DFT results

## In-Ga-Zn oxide (amorphous, 1:3:6 metal atomic ratio), O atom (bonded to 2 Ga and 2 Zn; 3.00 Å from the defect) at an O vacancy holding one H (charge -1; as H on metal; the missing O was bonded to 1 In, 1 Ga and 2 Zn; nearest metals Zn at 1.9 Å, Zn at 2.0 Å, Ga at 2.0 Å, In at 2.2 Å and Zn at 2.8 Å)
HSE06 on r²SCAN geometries results
remark: such values missed their lab check; a learned potential made the glass; it may ionize in a larger cell; metals trap two of the electrons, and in HSE06 such forms are almost never as stable as charge +1
oxygen-17 quadrupolar coupling C_Q: 3.89 MHz

## WO3 in the amorphous state, reaction W-O + HCl → W-Cl + H-O of one molecule with one W-O bond, at one 1.7 Å bond picked for a low transition state, with the attacked W bonded to 5 O, and the leaving O to 1 W
transition-state theory on r²SCAN+rVV10 results
remark: not checked against measurements; a learned potential made the glass; other bonds change too; its cells are open ones, with large voids; the search is unsure in glasses with a metal; rough, as the saddle's unstable mode wasn't resolved; the attacked bond doesn't fully break; no tunnelling or back reaction
log10 of the rate constant in s⁻¹ from the pre-reaction complex at 400 °C: 10.4
base-10 logarithm of the per-bond reaction rate in s⁻¹ under equilibrium with the gas phase (p = 1 bar, T = 400 °C): 6.6
log10 of the rate constant in s⁻¹ from the pre-reaction complex at 900 °C: 10.9
base-10 logarithm of the per-bond reaction rate in s⁻¹ under equilibrium with the gas phase (p = 1 bar, T = 900 °C): 6.1

## first transition state in the aqueous cleavage of the Si-H bond of SiH2(OH)-H by HF, 3 further explicit waters, etchant at 1 mol/L, associative path; at this point: Si-F forms and 2 H transfers
ωB97M-V/SMD//B3LYP-D4 results
Si(central)–H(leaving) Wiberg index: 0.90
q_IAO(central Si): 1.04 e
IAO atomic charge on the departing H atom: -0.20 e
bond order (Wiberg) of the nascent Si–F bond: 0.32

## Hf adatom on Ta(100)
PBEsol results
remark: the same calculation in r2SCAN+rVV10 missed its lab check on barriers
lowest hopping diffusion barrier: 0.531 eV

## clean Ge(001)-2×1, reaction SiCl4(g) → SiCl3* + Cl* (dissociative adsorption; the two halves go to neighbouring atoms of two dimers in one row) at whichever two nearby dimer atoms give the lowest path (bare Ge and bare Ge), 2.56 nm² cell
transition-state theory on RPBE//r²SCAN+rVV10 results
remark: r2SCAN+rVV10 missed its lab check on barriers; a lower path may exist
log10(rate/s⁻¹) per free site from the gas at 1 Torr, 300 °C: -6.9
log10(rate/s⁻¹) per free site from the gas at 1 Torr, 400 °C: -5.7
log10(rate/s⁻¹) per free site from the gas at 1 Torr, 500 °C: -4.7

## Mn substituting for Al at the coincidence interface of Al3Sc(111) with N-terminated wurtzite AlN(000-1), one solute atom per 1.16 nm², matched at 4:13 surface cells, rotated by 13.9°, AlN strained by 3.2% and 3.2%
r²SCAN results
remark: not checked against measurements; an idealized interface, with no sites tried inside the AlN
min E_seg vs. substitutional solute in bulk Al3Sc (E_seg < 0: segregation favored): -0.44 eV

## substitutional N on an O site with added H near the amorphous Al2O3/amorphous InGa3Zn2O8 interface, distance from interface 1 into the amorphous InGa3Zn2O8: 6.3 Å
TASK results
remark: one site in one model; a metastable level in HSE06; the glass itself may hold the carrier; includes a wider rearrangement of the stack; an unsure charge correction; the same calculation in HSE06 missed its lab check
Fermi level above the amorphous InGa3Zn2O8 VBM at which charge states +3 and +2 have equal formation energy: 1.96 eV

## WCl5 adsorbed on α-cristobalite SiO2(101) with 4.9 Si-CH3 per nm², coverage 0.61 per nm², reacted: split into WCH3Cl4 (with CH3 from the surface, unbound) and Cl (on Si), 1 W-Cl bond opened
r²SCAN+rVV10 results
remark: not checked against measurements; other products may be lower
energy of reactive adsorption from the gas phase, negative for exothermic adsorption: -0.45 eV

## In-Ga-Zn oxide (amorphous, 2:3:1 metal atomic ratio), In atom (bonded to 6 O; 3.87 Å from the defect) at an O vacancy (charge +2; the missing O was bonded to 1 In and 2 Ga; nearest metals Ga at 1.9 Å, Ga at 2.3 Å, In at 2.5 Å, In at 3.0 Å and Ga at 3.2 Å)
r²SCAN results
remark: such values missed their lab check, which had only other elements; a learned potential made the glass
QCC C_Q for In-115: 60 MHz
EFG asymmetry parameter η: 0.34

## the first transition state in the aqueous cleavage of the Ge-O bond of Ge(OGeH3)2(OH)-OGeH3 (a cluster model of GeO2) by F⁻, 3 further explicit waters, etchant at 1 mol/L, associative path; at this point: Ge-F forms
B3LYP-D4/C-PCM results
internuclear distance of the scissile Ge–O bond to the leaving group: 1.793 Å
imaginary frequency magnitude: 96 cm⁻¹
d(Ge–F) of the forming bond: 2.454 Å
bond angle between the attacking and departing groups: 172 degrees

## Ni solute at the fcc Cu Σ3 (111)[1-10] STGB (coherent twin), Cu-site substitution, solute areal density 6.02 nm⁻²
LAK + Landauer transport results
remark: the same calculation in r2SCAN missed its lab check on pure metals' clean boundaries; the solute hardly binds there; the solute's site lies off the boundary plane; may not be converged
added area-specific resistance vs. the undoped boundary: 0.142 fΩ m²
RA product: 0.167 fΩ m²
average electron reflection coefficient: 15.7 %
ballistic Landauer conductance per unit area: 0.9399 ×10¹⁵ S/m²

## InP in F-43m, ordered alloy with Be on 1 of 8 In sites, neutral In7BeP8 cell of symmetry F-43m, in tension along [111], other stresses relaxed
HSE06 on r²SCAN geometries results
remark: on a coarse k-mesh that may miss the band edges
energy gap Eg at the strain where the r2SCAN stress is largest (top of the filled states to bottom of the empty states, vanishing if the solute adds free electrons or holes): 0.00 eV

## Mg3Pt in P63cm, r2SCAN structure
r²SCAN results
average Fermi velocity: 6.66 ×10⁵ m/s

## In-Ga-Zn oxide (amorphous, 3:1:1 metal atomic ratio), In atom (bonded to 6 O at 2.08 to 2.52 Å), undefected host, quenched structure no. 8
LAK on r²SCAN geometries results
remark: such values missed their lab check, which had only other elements; a learned potential made the glass
QCC C_Q for In-115: 208 MHz

## clean (100)-oriented TiN surface, surface Ti atom (bonded to 5 N, and to C of the adsorbate; 0.1 Å below the adsorbate-free surface's top heavy atom) beside intact adsorbed MgCp2, adsorption density 0.86 nm⁻²
RPBE ΔSCF on r²SCAN+rVV10 geometries results
remark: its lab check passed, but had no case like this; partly dissociated, with a bond stretched by over 18%
Ti 2p3/2 CLS relative to the substrate component: 0.09 eV

## bulk AlSb (F-43m) in which 3.12% of the aluminum sites are occupied by cadmium (impurity density 5.4×10²⁰ cm⁻³), periodic dopants (q = 0), undoped r2SCAN+rVV10 cell
r²SCAN results
remark: the same calculation in HSE06 missed its lab check
spin-orbit-induced change in the Drude effective mass of the dopant-free host with the same number of holes in rigid bands: 23 %